## Ga2AlAs3 (Imm2), (010) surface, 18.1 Å film
HSE06@PBE results
calculated Eg: 1.5 eV

## wurtzite AlAs (P63mc), (10-10) surface, 6.9 Å film
WC results
VBM depth below vacuum: 5.4 eV
experimental value: AlAs (F-43m): ionisation energy = 6 eV

## rhombohedral Os2MgLiO6 (R32, no. 155)
AM05 results
remark: doubtful: the cell and its end members may not have kept one structure
E_mix (ref. LiOsO3 and MgOsO3, both R-3c): -6.734 meV/atom

## Fe3Ni2 (C2/m), (100) surface, 17.4 Å film
PBEsol results
net magnetic moment μ: 1.9 μ_B/atom

## orthorhombic MoTa (010) surface (Cmmm, no. 65), d_slab = 9.3 Å
LDA results
remark: doubtful: it includes the strain energy of another functional's geometry
E_surf: 2.9 J m⁻²

## tetragonal TaZr2C2N (I4/mmm, no. 139), point defect Ti_Zr, site fraction 1/10
AM05 results
remark: doubtful: it includes the strain energy of another functional's geometry
substitutional energy: 0.1 eV

## trigonal InBPAs (P3m1, no. 156)
revTPSS results
average DOS within approximately ±0.4 eV of the Fermi level: 0.089 states/eV per atom

## tetragonal AgCo (P4/nmm, no. 129)
PBEsol results
bulk modulus B: 150 GPa

## rhombohedral BiSbSTe2 (R3m, no. 160), nanosheet, 1 monolayer
PBE+D3(BJ) results
remark: doubtful
EA: 4.8 eV

## trigonal Al5GaAs6 (P3m1, no. 156), point defect Va_As^{0} (site 6 of 6), 36-atom supercell, elemental reference states
MACE-MPA-0 (machine-learned potential) results
defect formation enthalpy ΔHf: 3.3 eV

## orthorhombic CuNiCo (100) surface (Imm2, no. 44), d_slab = 3.7 Å
optB88-vdW results
work function φ: 4.2 eV

## CsCaH3 (R-3m), neutral Cs vacancy, under -1% of biaxial strain in the (111) plane (on the ordered crystal's own axes), 45-atom cell, from the pure elements
PBE results
remark: doubtful: it includes the strain energy of another functional's geometry
defect formation enthalpy ΔHf: 3.3 eV